DFT results

Task: estimate the r2SCAN+rVV10//rev-vdW-DF2 result for PH3 on tetragonal MoSi2(112) with Si termination (remark: the same calculation in rev-vdW-DF2 missed its lab check).
Answer: adsorption energy ΔE_ads (exothermic negative) -0.75 eV

Q: What does PBE0-D3(BJ)/SMD//B3LYP-D4 give for acid hydrolysis of the Si–O bond in the SiO2 cluster model Si(OSiH3)(OH)2-OSiH3 by aqueous H3O⁺ (3 further explicit waters, etchant at 1 mol/L, associative path) (remark: this method missed its lab check; probably too high, as the hydronium must stay beside the bond)?
A: The product-complex free energy at 25 °C, referenced to the free reactants is 47.0 kJ/mol.